Computed values

At the HSE06 + Boltzmann transport with a constant relaxation time level, KAu5 (P6/mmm) (geometry optimized at the r²SCAN level) (remark: the same calculation in r2SCAN missed its lab check on Hall coefficients for a constant mean free path) shows an ordinary R_H (B ∥ a, B → 0, 295 K) of -0.704 ×10⁻¹⁰ m³/C, a normal Hall coefficient at 295 K in a weak magnetic field parallel to c (negative for n-type conduction) of -3.48 ×10⁻¹⁰ m³/C and an orientationally averaged weak-field ordinary Hall coefficient at 295 K of -1.63 ×10⁻¹⁰ m³/C.

According to PBE0-D3(BJ)/SMD//B3LYP-D4, the aqueous-phase reaction in which peroxyacetic acid oxidizes the Si–H bond of the silicon model cluster Si(SiH3)F2–H (with 3 extra water molecules treated explicitly, 1 mol L⁻¹ etchant, oxidation via a multistep mechanism) (remark: this method missed its lab check) has a ΔG_RC relative to isolated reactants (T = 25 °C) of 26.1 kJ mol⁻¹, a ΔG_TS1 referenced to the separate reactants (Si–O bond making and H transfer, T = 25 °C) of 28.0 kJ mol⁻¹, a relative Gibbs energy of the intermediate adduct (25 °C, separated reactants taken as zero) of 28.4 kJ mol⁻¹, a Gibbs free energy change from the separate reactants to transition state 2 (O–H bond formation, Si–H and O–O bond rupture, H transfer) at 25 °C of 57.3 kJ mol⁻¹ and a free energy of the product complex with respect to the isolated reactants at 25 °C of -438.6 kJ mol⁻¹.

At the r2SCAN+rVV10 level, SiH2(NHtBu)2 adsorbed on α-cristobalite SiO2(101) with 4.9 Si-CH3 per nm² (coverage 0.61 × 10¹⁴ cm⁻², molecular state) shows a deformation energy of the surface of 0.03 eV, a deformation energy of the adsorbate of 0.08 eV, an interaction energy of the deformed adsorbate and surface of -0.61 eV and a ΔE_c,nl on adsorption (nonlocal dispersion term) of -0.45 eV.

At the rev-vdW-DF2 level, Al(CH3)3* + RhCl(CO)2* -> Al(CH3)3Cl* + Rh(CO)2* on Al/Rh-terminated RhAl (110) (remark: this method puts whole depositions too far uphill; a pose with a barely broken bond is lower) shows a Δ_rE for separately adsorbed species of -0.23 eV.

According to transition-state theory on optB88-vdW//r2SCAN+rVV10, the reaction SiMe3(NMe2) → SiMe3* + NMe2* (SiMe3(NMe2) = (dimethylamino)trimethylsilane) on Ru(10-10) (clean surface) (0.92 nm² supercell, gas pressure 10 Pa) (remark: r2SCAN+rVV10 missed its lab check on sticking probabilities; its electronic state is in doubt; r2SCAN+rVV10's magnetism here may be an artefact; the product can fall back, so it assumes a further step that takes 1 s; with estimated vibrations) has a log10 of net reaction events per site per second at 150 °C, disregarding competing reactions of -1.1, a log10 of net reaction events per site per second at 250 °C, disregarding competing reactions of 0.7, a log10 of net reaction events per site per second at 350 °C, disregarding competing reactions of -1.2 and a log10 of net reaction events per site per second at 450 °C, disregarding competing reactions of -3.1.

According to PBEsol on HSE06 geometries, a missing Ti atom (VTi) in anatase TiO2 (I41/amd) (charge -1, spin 1/2, about Cs symmetry, nucleus: O with 1 O at 1.31 Å and 1 Ti at 2.04 Å, part of the defect and with the most spin) (remark: this charge is never the stable one; the state is in doubt; the sign means little, as η is near 1) has an oxygen-17 quadrupole coupling constant (QCC) of 12.2 MHz.

At the rev-vdW-DF2 level, the reaction Ni(tmeda)Cl2* → Ni(CH3N(CH2)CH2CH2N(CH3)CH3)Cl2* + H* on Al/Ni-terminated NiAl(110) precovered with 12.2 Al per nm² (1.64 nm² cell, tmeda: tetramethylethylenediamine) (remark: this method missed its lab check on clean surfaces' barriers; only an estimate, as no saddle converged; it binds differently on the clean surface) shows a change in transition-state energy from the clean surface, with both energies relative to the gas of -0.96 eV.

At the PBEsol + a Boltzmann size-effect model level, LuOs2Si2 (I4/mmm) (single-crystalline, specularity parameter p = 0, average over crystal orientations) (remark: not checked against measurements; its bulk resistivity comes from a calculation that missed its lab check) shows a resistivity of a 5 nm wide square wire at 295 K of 39.3 uOhm cm, a resistivity of a 10 nm wide square wire at 295 K of 27.8 uOhm cm, a resistivity of a 20 nm wide square wire at 295 K of 22.1 uOhm cm and a resistivity of a 50 nm wide square wire at 295 K of 18.9 uOhm cm.

According to rev-vdW-DF2, an ordered monolayer of the carboxylic acid C13H10O2 (R-COOH → RCOO* + ½ H2, R = biphenyl-4-yl) on adsorbate-free Mo(110) surface (molecular coverage 3.58 nm⁻², 1 per periodic cell) (remark: not checked against measurements; a carboxylate has bent over, and binds through its carbon too) has a reaction energy per molecule relative to the uncoated surface and gas-phase molecules (negative = favorable) of -2.90 eV and an areal reaction energy ΔE/A (uncoated surface and gas as reference, ΔE < 0 favorable) of -10.4 eV/nm².

At the DD-RSH-CAM level, Zr on B's site in h-BN (P63/mmc) (remark: this method missed its lab check on levels) shows a ZPL position for hole capture by a center of charge 0 of 4.41 eV, a Franck–Condon shift for hole capture at charge 0 of 0.75 eV, a mean phonon energy of the q → q + 1 hole-capture transition with q = 0 of 110 meV, a Huang–Rhys factor (lower bound) for hole capture in the 0 charge state of 6.8, a ΔE_b (classical, nonradiative hole capture, q = 0) of 4.50 eV and an E_em (radiative h⁺ capture, initial charge 0) of 3.67 eV.

At the hybrid DFT (HSE06) level, the vacancy–vacancy complex (VO–VO) in β-Ga2O3 (C2/m) (O sites with 3 Ga ligands, mean bond length 1.91 Å, and 4 Ga ligands, mean bond length 2.01 Å, net spin moment 1 μB when the charge is +3 and 0 μB when it is +2, metastable geometry at charge +2) (remark: one charge is never the lowest (negative U); the pair isn't bound at some charges; such energies were too low in their lab check) shows a vertical PL energy, conduction band electron captured by the defect at q = +3 of 1.11 eV and a vertical electron photoionization energy of the defect in charge state +2 of 3.84 eV.

At the harmonic transition-state theory on optB88-vdW//rev-vdW-DF2 level, the reaction CH3NC(CH3)NCH2* → CH3CNCH2* + CH3N* on Ni/Si-terminated NiSi(111) (remark: the same calculation in rev-vdW-DF2 missed its lab check on barriers; the surface itself rearranges) shows a log10 of the forward rate coefficient in s⁻¹ at 200 °C of 1.0, a log10 of the forward rate coefficient in s⁻¹ at 300 °C of 3.0, a log10 of the forward rate coefficient in s⁻¹ at 400 °C of 4.5, a log10(k_rev/s⁻¹) at 300 °C, per site at unit coverages of 0.1 and a log10 of the reaction probability per incident gas molecule at 300 °C of 0.0.

According to HSE06 on r2SCAN+rVV10 geometries, a 5-layer stack of H-MoTe2 in AbA BcB CaC AbA BcB stacking (sites labeled bottom to top, uppercase for anions and lowercase for cations) (remark: not checked against measurements) has an atom-averaged electrostatic potential of layer 2 minus that of layer 1 (counting from the bottom) of -43.7 mV, an atom-averaged electrostatic potential of layer 3 minus that of layer 2 (counting from the bottom) of -53.5 mV, an atom-averaged electrostatic potential of layer 4 minus that of layer 3 (counting from the bottom) of -53.7 mV and an atom-averaged electrostatic potential of layer 5 minus that of layer 4 (counting from the bottom) of -59.7 mV.

At the HISS + transition-state theory with r2SCAN prefactors level, interstitial H in non-crystalline In-Zn oxide of metal ratio In:Zn = 1:2 (N = 156 atoms, sample 1) (remark: a learned potential made the glass; the activation energy is too high, to judge by measurements) shows a diffusion activation energy of the defect (charge state +1, 100–400 °C) of 1.19 eV and a log10 of the diffusion pre-exponential factor D_0 in cm²/s, charge state +1, 100 to 400 °C of -1.2.

At the optB88-vdW//rev-vdW-DF2 level, the reaction chain-C6* → 2 CCC* on Si-terminated TaSi2(10-12) (chain-C6: a chain of bare carbon atoms) (remark: not checked against measurements; the surface itself rearranges) shows a Δ_rE for separately adsorbed species of -0.34 eV.

According to scalar-relativistic CCSD(T), the isolated neutral Ca–Pt diatomic system (lowest-energy electronic solution found, vs. two non-interacting atoms) (remark: not checked against measurements; lacks spin-orbit coupling, which matters here) has an E_int at R = 1 Å of 146.2 eV, an E_int at R = 1.1 Å of 91.27 eV, an E_int at R = 1.2 Å of 56.93 eV, an E_int at R = 1.3 Å of 34.98 eV, an E_int at R = 1.4 Å of 20.89 eV and an E_int at R = 1.5 Å of 11.87 eV.

At the transition-state theory on optB88-vdW//r2SCAN+rVV10 level, the reaction [CH3S]* + Ru(tmm)(CO)3 → [CH3S]Ru(tmm)(CO)2* + CO (Ru(tmm)(CO)3 = tricarbonyl(trimethylenemethane)ruthenium) at a full inhibitor layer of methanethiol (bound by MeSH → CH3S* + ½ H2; 6.1 per nm²) on Cu(111) (clean surface) (1.48 nm² supercell, gas pressure 10 Pa) (remark: not checked against measurements; an unconfirmed saddle; with estimated vibrations) shows a log10 of net reaction events per site per second at 150 °C, disregarding competing reactions of -15.8, a log10 of net reaction events per site per second at 250 °C, disregarding competing reactions of -12.9 and a log10 of net reaction events per site per second at 350 °C, disregarding competing reactions of -10.9.

At the PBE0-D3(BJ) level, the gas-phase reaction InMe2(dmp) + H2O → InMe2(OH) + NMe2Pr (dmp: 3-dimethylaminopropyl) shows an imaginary frequency of the transition state (absolute value) of 1261 cm-1, an interatomic distance between oxygen and hydrogen in the transition state, for the bond that breaks of 1.219 angstrom, an interatomic distance between indium and carbon in the transition state, for the bond that breaks of 2.633 angstrom, a forming C-H bond length in the transition state of 1.417 angstrom and a forming In-O bond length in the transition state of 2.257 angstrom.

According to TASK on r2SCAN geometries, β-Ga2O3 (C2/m) containing F_O defects at 9.5×10²⁰ cm⁻³ (1.67% of all O sites) (neutral impurity under periodic boundary conditions, site surrounded by 3 Ga (1 being tetrahedral), site-symmetry group m (C_s), cell held at the undoped r2SCAN lattice, without spin-orbit coupling) (remark: not checked against measurements; another form is close in energy, and other methods may prefer it) has a rigid-band Fermi level above the CBM of the pristine host at the same electron density of 0.971 eV and a density of states at E_F with the host bands unperturbed and E_F shifted to give the same electron concentration of 1.8e+21 per eV per cm³.

According to r2SCAN-D4/SMD//B3LYP-D4 with no outer waters and a literature proton hydration energy, the aqueous half-reaction [FeCl(H2O)5]²⁺ + e⁻ ⇌ [FeCl(H2O)5]⁺ (remark: the same calculation in ωB97M-V/SMD missed its lab check; the method's mean absolute error on like measurements is 0.26 V) has a standard potential E° vs. SHE of 0.72 V.

According to DFT (r2SCAN), a Zr antisite on the Si site (ZrSi) in ZrSi2 (Cmcm) (Si 4c site with nearest-neighbor Si at 2.60 Å) has a relaxation volume V_rel calculated with a supercell of 216 lattice sites of 12.6 Å^3, a distance from the point-defect atom to the closest silicon atom of 2.71 angstrom, an off-center displacement of the Zr defect atom of 0.12 angstrom and a Q_Bader(Zr), defect atom of 1.16 e.

At the ωB97M-V//ωB97X-D3(BJ) level, gaseous RhOF (name: fluorooxorhodium) shows a Rh 4d AO contribution to the ionized MO (vertical ionization) of 57 %, an O 2p AO contribution to the ionized MO (vertical ionization) of 22 %, a F 2p AO contribution to the ionized MO (vertical ionization) of 20 % and a r.m.s. radius of the orbital that loses an electron on vertical ionisation of 1.4 angstrom.

According to HSE06 ΔSCF on r2SCAN+rVV10 geometries, an N atom (bonded to 2 H and N, and to Al of the surface) of intact adsorbed N2H4 on F-terminated amorphous Al2O3 (7.2 F nm⁻²) (surface coverage 0.90 nm⁻²) (remark: its lab check passed, but had no case like this; one small patch, and a learned potential made the glass; the surface is metastable, as it has a lower form) has a N 1s core-electron binding energy (CEBE) from the adsorbate-free substrate's vacuum level on a scale anchored to one measured line of 408.41 eV.

At the DFT (r2SCAN) level, N hopping between interstitial positions in Pt (Fm-3m) (remark: this method missed its lab check on diffusivities; run without spin, though r2SCAN would give the crystal moments) shows an E_m (3D diffusion, without ZPE) of 1.79 eV and a migration energy for three-dimensional diffusion including zero-point energy of 1.75 eV.

At the r2SCAN+rVV10 level, initially clean RuAl(110) after adsorption of 8.0 F atoms per nm² (cell area 1.00 nm²) (remark: a rebuilt layer, which a real surface needn't reach; r2SCAN+rVV10's magnetism here may be an artefact) shows a ⟨q_Bader⟩, added F, CN_Al = 2 of -0.95 e and a mean length of the F-Al bonds formed by added F with Al coordination number 2 of 1.855 angstrom.

At the optB88-vdW//r2SCAN+rVV10 level, the reaction O-H* + HfCl4 → O-HfCl3* + HCl at a full inhibitor layer of HCOOH (bound by HCOOH + OH* → CHO2* + H2O; 6.7 per nm²), less one molecule per cell, on amorphous HfO2 with 6.7 OH per nm² (1.19 nm² cell) (remark: not checked against measurements; from a constrained structure, not a true saddle; one patch of a glass that a learned potential made) shows an apparent barrier (transition state vs. separated reactants) of 1.03 eV, an activation energy E_a referenced to the adsorbed state of 2.30 eV and a change in transition-state energy on inhibition, inhibited minus uninhibited, most favourable site on each surface of 2.52 eV.

At the RPBE level, diffusion of the Al vacancy along the metastable form of the coincidence interface of NiAl(110) with N-terminated wurtzite AlN(000-1) (matched at 8:11 surface cells, rotated by 12.4°, AlN strained by 3.7% and -2.7%) (remark: the same calculation in r2SCAN missed its lab check; an idealized interface; the clean interface may be only metastable) shows a segregation energy referenced to the identical defect in bulk NiAl (negative values favor segregation) of -1.45 eV.

According to B2GP-PLYP-D3(BJ)//ωB97X-D3(BJ), the gas-phase dissociative ionization e⁻ + SiF2I2 → SiF2I + I⁺ + 2 e⁻ (remark: not checked against measurements) has a thermochemical threshold at 0 K of 13.42 eV.

At the hybrid DFT (HSE06) level, Gd,Si-codoped m-HfO2 (P21/c), 6.25% Gd and 3.12% Si per cation site, compensating V_O on 1.56% of O sites (fully relaxed, single Hf29Gd2SiO63 SQS) (remark: not checked against measurements) shows an average ion-clamped dielectric constant ε_∞ of 4.17.

According to hybrid DFT (HSE06), LuCoGe2 (Cmcm) (r2SCAN structure, axes a < c < b) has an average Fermi velocity of 7.94 ×10⁵ m/s.

According to HSE06 on r2SCAN+rVV10 geometries, w-GaN:Nd with Nd at 16.7% of cation sites (no applied stress, one quasirandom Ga40Nd8N48 supercell, single-domain homogeneous reversal by way of the h-BN-type structure) (remark: 4f levels left out) has a computed band gap (at the transition state) of 2.3 eV.

According to DFT (r2SCAN), the C54 TiSi2(001) / 2.6 O atoms per nm² / bcc Mo(110) junction (listed from the bottom up, matched at 4:11 surface cells, strained by up to 2%, each crystal's close-packed rows turned from the last one's by 13°, with a the shortest axis and c the longest) (remark: this method missed its lab check; an idealized interface; it has moments that may be an artifact) has a work of separation along the weakest cleavage plane of 2.17 J/m^2.